| Compound | Symmetry | System | Theory | Remark | Result |
|---|---|---|---|---|---|
| Ni2Al3 | P-3m1 | chromium diffusing by the vacancy mechanism, Ni sublattice, paired with V_Ni, rich limits at the elemental references or the onset of spontaneous vacancy formation, other compounds not considered | RPBE on r²SCAN geometries | the same calculation in r2SCAN missed its lab check; an upper bound; diffusion in real samples may be far faster | activation energy for diffusion including vacancy formation in the nickel-rich limit 3.90 eV; activation energy for diffusion including vacancy formation in the aluminum-rich limit 2.41 eV |
| TiN | Fm-3m | calcium diffusing by the vacancy mechanism, Ti sublattice, paired with V_Ti, rich limits at the elemental references or the onset of spontaneous vacancy formation, other compounds not considered | optB86b-vdW on r²SCAN geometries | the same calculation in r2SCAN missed its lab check; diffusion in real samples may be far faster | activation energy for diffusion including vacancy formation in the titanium-rich limit 6.23 eV; activation energy for diffusion including vacancy formation in the nitrogen-rich limit 3.71 eV |
| Al | Fm-3m | silver diffusing by the vacancy mechanism, occupying the Al lattice site, associated with a missing Al atom | RPBE on r²SCAN geometries | the same calculation in r2SCAN missed its lab check on differences between solutes | intrinsic diffusion activation energy (equilibrium vacancies) 1.10 eV; diffusion activation energy at constant vacancy concentration 0.56 eV |
| PtAl2 | Fm-3m | molybdenum diffusing by the vacancy mechanism, Al sublattice, paired with V_Al, rich limits at the elemental references or the onset of spontaneous vacancy formation, other compounds not considered | optB86b-vdW on r²SCAN geometries | the same calculation in r2SCAN missed its lab check; diffusion in real samples may be far faster | activation energy for diffusion including vacancy formation in the platinum-rich limit 2.38 eV; activation energy for diffusion including vacancy formation in the aluminum-rich limit 3.70 eV |
| WC | P-6m2 | tin diffusing by the vacancy mechanism, W sublattice, paired with V_W, rich limits at the elemental references or the onset of spontaneous vacancy formation, other compounds not considered | optB86b-vdW on r²SCAN geometries | the same calculation in r2SCAN missed its lab check; diffusion in real samples may be far faster | activation energy for diffusion including vacancy formation in the tungsten-rich limit 9.79 eV; activation energy for diffusion including vacancy formation in the carbon-rich limit 9.30 eV |
| Nb4N3 | I4/mmm | vanadium diffusing by the vacancy mechanism, Nb sublattice, paired with V_Nb, rich limits at the elemental references or the onset of spontaneous vacancy formation, other compounds not considered | PBEsol on r²SCAN geometries | the same calculation in r2SCAN missed its lab check; diffusion in real samples may be far faster | activation energy for diffusion including vacancy formation in the niobium-rich limit 5.38 eV; activation energy for diffusion including vacancy formation in the nitrogen-rich limit 3.35 eV |
| ScAl | Pm-3m | osmium diffusing by the vacancy mechanism, starting pair Os_Sc–V_Sc, lowest pair with Os at Al's site, elemental or spontaneous-vacancy rich limits, no competing compounds | PBEsol on r²SCAN geometries | the same calculation in r2SCAN missed its lab check; diffusion in real samples may be far faster | activation energy for diffusion including vacancy formation in the scandium-rich limit 2.44 eV; activation energy for diffusion including vacancy formation in the aluminum-rich limit 1.51 eV |
| ZrSi2 | Cmcm | lanthanum diffusing by the vacancy mechanism, replacing Si, paired with a vacancy on the Si sublattice, axis lengths c < a < b, element-rich limits from the pure elements or spontaneous vacancy formation, ignoring other compounds | RPBE on r²SCAN geometries | the same calculation in r2SCAN missed its lab check; diffusion in real samples may be far faster | activation energy for diffusion including vacancy formation in the zirconium-rich limit -0.43 eV; activation energy for diffusion including vacancy formation in the silicon-rich limit 0.40 eV |
| TiSi2 | Cmcm | tungsten diffusing by the vacancy mechanism, replacing titanium, paired with a titanium vacancy, axes a < c < b, rich limits from the pure elements or spontaneous vacancy formation, competing compounds not considered | DFT-r2SCAN | this method missed its lab check; an upper bound; diffusion in real samples may be far faster | activation energy for diffusion including vacancy formation in the titanium-rich limit 7.87 eV; activation energy for diffusion including vacancy formation in the silicon-rich limit 6.46 eV |
| TaC | Fm-3m | sodium diffusing by the vacancy mechanism, Ta sublattice, paired with V_Ta, rich limits at the elemental references or the onset of spontaneous vacancy formation, other compounds not considered | PBEsol on r²SCAN geometries | the same calculation in r2SCAN missed its lab check; diffusion in real samples may be far faster | activation energy for diffusion including vacancy formation in the tantalum-rich limit 8.92 eV; activation energy for diffusion including vacancy formation in the carbon-rich limit 8.49 eV |
| RuSi | Pm-3m | sodium diffusing by the vacancy mechanism, Si sublattice, paired with V_Si, rich limits at the elemental references or the onset of spontaneous vacancy formation, other compounds not considered | PBEsol on r²SCAN geometries | the same calculation in r2SCAN missed its lab check; may not be converged with the cell's size; diffusion in real samples may be far faster | activation energy for diffusion including vacancy formation in the ruthenium-rich limit 2.64 eV; activation energy for diffusion including vacancy formation in the silicon-rich limit 3.56 eV |
| NbN | P-6m2 | lanthanum diffusing by the vacancy mechanism, Nb sublattice, paired with V_Nb, rich limits at the elemental references or the onset of spontaneous vacancy formation, other compounds not considered | optB86b-vdW on r²SCAN geometries | the same calculation in r2SCAN missed its lab check; diffusion in real samples may be far faster | activation energy for diffusion including vacancy formation in the niobium-rich limit 5.65 eV; activation energy for diffusion including vacancy formation in the nitrogen-rich limit 2.98 eV |
| HfC | Fm-3m | niobium diffusing by the vacancy mechanism, Hf sublattice, paired with V_Hf, rich limits at the elemental references or the onset of spontaneous vacancy formation, other compounds not considered | PBEsol on r²SCAN geometries | the same calculation in r2SCAN missed its lab check; diffusion in real samples may be far faster | activation energy for diffusion including vacancy formation in the hafnium-rich limit 14.24 eV; activation energy for diffusion including vacancy formation in the carbon-rich limit 13.02 eV |
| Zr | P63/mmc | Pt migration by the vacancy mechanism, on Zr's site, paired with a vacancy of Zr | optB86b-vdW on r²SCAN geometries | the same calculation in r2SCAN missed its lab check on differences between solutes | intrinsic diffusion activation energy (equilibrium vacancies) 2.94 eV; diffusion activation energy at constant vacancy concentration 0.77 eV |
| NiSi2 | Fm-3m | gallium diffusing by the vacancy mechanism, Si sublattice, paired with V_Si, rich limits at the elemental references or the onset of spontaneous vacancy formation, other compounds not considered | PBEsol on r²SCAN geometries | the same calculation in r2SCAN missed its lab check; an upper bound; diffusion in real samples may be far faster | activation energy for diffusion including vacancy formation in the nickel-rich limit 1.35 eV; activation energy for diffusion including vacancy formation in the silicon-rich limit 2.02 eV |
| TiB2 | P6/mmm | Sc migration by the vacancy mechanism, on Ti's site, paired with a vacancy of Ti, rich limits set by the pure elements or spontaneous vacancies, ignoring other compounds | PBEsol on r²SCAN geometries | the same calculation in r2SCAN missed its lab check; may not be converged with the cell's size; diffusion in real samples may be far faster | activation energy for diffusion including vacancy formation in the titanium-rich limit 11.88 eV; activation energy for diffusion including vacancy formation in the boron-rich limit 8.50 eV |
| MoC | P-6m2 | potassium diffusing by the vacancy mechanism, Mo sublattice, paired with V_Mo, rich limits at the elemental references or the onset of spontaneous vacancy formation, other compounds not considered | DFT-r2SCAN | this method missed its lab check; diffusion in real samples may be far faster | activation energy for diffusion including vacancy formation in the molybdenum-rich limit 7.45 eV; activation energy for diffusion including vacancy formation in the carbon-rich limit 7.02 eV |
| Au | Fm-3m | La migration by the vacancy mechanism, on Au's site, paired with a vacancy of Au | PBEsol on r²SCAN geometries | the same calculation in r2SCAN missed its lab check on differences between solutes | intrinsic diffusion activation energy (equilibrium vacancies) 0.76 eV; diffusion activation energy at constant vacancy concentration 0.10 eV |
| NbAl3 | I4/mmm | zirconium diffusing by the vacancy mechanism, Al sublattice, paired with V_Al, rich limits at the elemental references or the onset of spontaneous vacancy formation, other compounds not considered | optB86b-vdW on r²SCAN geometries | the same calculation in r2SCAN missed its lab check; diffusion in real samples may be far faster | activation energy for diffusion including vacancy formation in the niobium-rich limit 2.74 eV; activation energy for diffusion including vacancy formation in the aluminum-rich limit 3.30 eV |
| Ni2Si | Pnma | titanium diffusing by the vacancy mechanism, Ni sublattice, paired with V_Ni, lattice parameters b < a < c, rich limits at the elemental references or the onset of spontaneous vacancy formation, other compounds not considered | optB86b-vdW on r²SCAN geometries | the same calculation in r2SCAN missed its lab check; diffusion in real samples may be far faster | activation energy for diffusion including vacancy formation in the nickel-rich limit 2.57 eV; activation energy for diffusion including vacancy formation in the silicon-rich limit 1.76 eV |
| TaN | P-62m | calcium diffusing by the vacancy mechanism, Ta sublattice, paired with V_Ta, rich limits at the elemental references or the onset of spontaneous vacancy formation, other compounds not considered | RPBE on r²SCAN geometries | the same calculation in r2SCAN missed its lab check; may not be converged with the cell's size; diffusion in real samples may be far faster | activation energy for diffusion including vacancy formation in the tantalum-rich limit 6.10 eV; activation energy for diffusion including vacancy formation in the nitrogen-rich limit 4.13 eV |
| HfN | Fm-3m | iron diffusing by the vacancy mechanism, Hf sublattice, paired with V_Hf, rich limits at the elemental references or the onset of spontaneous vacancy formation, other compounds not considered | RPBE on r²SCAN geometries | the same calculation in r2SCAN missed its lab check; diffusion in real samples may be far faster | activation energy for diffusion including vacancy formation in the hafnium-rich limit 3.58 eV; activation energy for diffusion including vacancy formation in the nitrogen-rich limit 2.82 eV |
| Ta2AlC | P63/mmc | Cd migration by the vacancy mechanism, on Al's site, paired with a vacancy of Al | RPBE on r²SCAN geometries | the same calculation in r2SCAN missed its lab check; diffusion in real samples may be far faster | Q with thermal equilibrium vacancies (relative to bulk Al) 3.39 eV |
| W | Im-3m | scandium diffusing by the vacancy mechanism, occupying the W lattice site, associated with a missing W atom | optB86b-vdW on r²SCAN geometries | the same calculation in r2SCAN missed its lab check on differences between solutes | intrinsic diffusion activation energy (equilibrium vacancies) 4.99 eV; diffusion activation energy at constant vacancy concentration 1.71 eV |
| RhSi | Pnma | platinum diffusing by the vacancy mechanism, Rh sublattice, paired with V_Rh, lattice parameters b < a < c, rich limits at the elemental references or the onset of spontaneous vacancy formation, other compounds not considered | PBEsol on r²SCAN geometries | the same calculation in r2SCAN missed its lab check; diffusion in real samples may be far faster | activation energy for diffusion including vacancy formation in the rhodium-rich limit 5.72 eV; activation energy for diffusion including vacancy formation in the silicon-rich limit 3.95 eV |
| Ni3Si | Pm-3m | cadmium diffusing by the vacancy mechanism, Ni sublattice, paired with V_Ni, rich limits at the elemental references or the onset of spontaneous vacancy formation, other compounds not considered | PBEsol on r²SCAN geometries | the same calculation in r2SCAN missed its lab check; an upper bound; diffusion in real samples may be far faster | activation energy for diffusion including vacancy formation in the nickel-rich limit 2.52 eV; activation energy for diffusion including vacancy formation in the silicon-rich limit 1.81 eV |
| Ru2Al3 | I4/mmm | beryllium diffusing by the vacancy mechanism, Ru sublattice, paired with V_Ru, rich limits at the elemental references or the onset of spontaneous vacancy formation, other compounds not considered | PBEsol on r²SCAN geometries | the same calculation in r2SCAN missed its lab check; diffusion in real samples may be far faster | activation energy for diffusion including vacancy formation in the ruthenium-rich limit 5.15 eV; activation energy for diffusion including vacancy formation in the aluminum-rich limit 3.48 eV |
| Mo2C | Pbcn | Pt migration by the vacancy mechanism, on Mo's site, paired with a vacancy of Mo, axes a < c < b, rich limits set by the pure elements or spontaneous vacancies, ignoring other compounds | RPBE on r²SCAN geometries | the same calculation in r2SCAN missed its lab check; diffusion in real samples may be far faster | activation energy for diffusion including vacancy formation in the molybdenum-rich limit 4.72 eV; activation energy for diffusion including vacancy formation in the carbon-rich limit 4.44 eV |
| Hf | P6_3/mmc | magnesium diffusing by the vacancy mechanism, occupying the Hf lattice site, associated with a missing Hf atom | RPBE on r²SCAN geometries | the same calculation in r2SCAN missed its lab check on differences between solutes | intrinsic diffusion activation energy (equilibrium vacancies) 3.16 eV; diffusion activation energy at constant vacancy concentration 0.91 eV |
| VN | P-6m2 | sodium diffusing by the vacancy mechanism, substitutional on the V site, paired with a V vacancy, chemical potentials limited by the elemental phases or spontaneous vacancy formation, competing compounds neglected | RPBE on r²SCAN geometries | the same calculation in r2SCAN missed its lab check; a structure wasn't relaxed in its final electronic state; diffusion in real samples may be far faster | activation energy for diffusion including vacancy formation in the vanadium-rich limit 5.97 eV; activation energy for diffusion including vacancy formation in the nitrogen-rich limit 4.03 eV |
| ZrN | Fm-3m | Cd migration by the vacancy mechanism, on N's site, paired with a vacancy of N, rich limits set by the pure elements or spontaneous vacancies, ignoring other compounds | PBEsol on r²SCAN geometries | the same calculation in r2SCAN missed its lab check; diffusion in real samples may be far faster | activation energy for diffusion including vacancy formation in the zirconium-rich limit 3.36 eV; activation energy for diffusion including vacancy formation in the nitrogen-rich limit 6.33 eV |
| TiC | Fm-3m | bismuth diffusing by the vacancy mechanism, C sublattice, paired with V_C, rich limits at the elemental references or the onset of spontaneous vacancy formation, other compounds not considered | PBEsol on r²SCAN geometries | the same calculation in r2SCAN missed its lab check; diffusion in real samples may be far faster | activation energy for diffusion including vacancy formation in the titanium-rich limit 2.99 eV; activation energy for diffusion including vacancy formation in the carbon-rich limit 3.66 eV |